Computed values

hydroxyl-covered (0001) face of alpha-Al2O3 with 15.3 bridged OH groups/nm², band of the C-C stretch of CH3 bonded to C (mixed with the bend of OH bonded to two Al; twist of CH2 bonded to C and Ru; the higher in wavenumber of 2 such; one mode per cell) at the reacting site after the step Ru(dmbd)(CO)3 → Ru(dmbd)(CO)2* + CO (dmbd = 2,3-dimethylbutadiene), 1.4 nm² supercell | r2SCAN+rVV10 (remark: the product may have lower forms) | mean length of the bonds involved in the stretch 1.499 Å | Cartesian spring constant between the bonded atoms along the internuclear axis 20.6 eV/Å² | band composition (share of the assigned motion) 27 %
bixbyite O3Sc2, nitrogen-vacancy pair (N_O–V_Sc), charge +4, C1 symmetry, local vibrational mode: the highest of 5 found about its light atoms | RPBE at r2SCAN's lattice (remark: its lab check passed, but had no case like this) | wave number within the harmonic approximation 1453 cm-1
a-InZnO (In:Zn = 1:2), O atom (bonded to 3 In at 2.07 to 2.19 Å), quenched sample no. 6, free of defects | DFT (r2SCAN) (remark: such values missed their lab check; a learned potential made the glass) | ¹⁷O C_Q 4.61 MHz | electric-field-gradient (EFG) asymmetry η 0.32
hexagonal La2O3, substitutional iron on the lanthanum site (Fe_La), charge +3, spin 2, about C1 symmetry, nucleus: Fe with 4 O at 1.70 to 1.73 Å, part of the defect and with the most spin | r2SCAN on HSE06 geometries (remark: this charge is never the stable one; a lower, rearranged state exists) | Voronoi atomic spin population ρ 2.330 electrons